Simulation summary

1. Rb2NbBr6Cl (space group Fd-3m, No. 227), ISPIN = 1: DFT-r2SCAN shear modulus 3 GPa, Young's modulus 9 GPa
2. PdI2Br2 (space group P2/c): rev-vdW-DF2 density 5.79 g/cm³
3. Y2NbBe4S (space group P3m1, No. 156): DFT-r2SCAN volume 16.8 Å³ per atom
4. La3Fe2Ti2O12 (space group R3): DFT-r2SCAN volume 12.7 Å³ per atom
5. Li5SeS2 (space group C2/m, No. 12): DFT-r2SCAN computed least direct gap 2.00 eV
6. MnO (manganese(II) oxide) (space group Iba2, No. 45): r²SCAN+U net magnetic moment 0.00 μB per atom
7. Eu2YTaO6 (space group R-3, No. 148): DFT-r2SCAN computed band gap 0.41 eV
8. K3NpF8 (space group I4/mmm, No. 139): DFT-r2SCAN (remark: the magnetic order is undecided) largest atomic moment 1.79 μB, magnetisation 0.11 T, lead of parallel spins over the best other order 0.0 meV per magnetic atom
9. SrEuMgH6 (space group P3m1, No. 156): r²SCAN+rVV10 density 4.30 g/cm³, energy above competing phases 10 meV/atom, cohesive energy 2.81 eV/atom
10. cubic BaZrO3 (space group Pm-3m): the RPA on formation and cohesion (on PBEsol's orbitals) cohesive energy by the RPA 6.54 eV per atom
11. SmSI (space group R-3m, No. 166): DFT-HSE06 (remark: 4f levels left out) computed least direct gap 3.56 eV
12. Ca3Mn4O8 (space group R-3m, No. 166): DFT-r2SCAN largest atomic moment 4.23 μB, magnetisation 0.00 T, lead of parallel spins over the best other order -22 meV per magnetic atom